{"formula": "monoclinic Ga₂Al₂InBP₆", "sg": "Cm", "xc": "GFN1-xTB (tight binding)", "formation energy referenced to the Cm phases of InGa₄BP₆ and InAl₄BP₆ [meV atom⁻¹]": -34.17}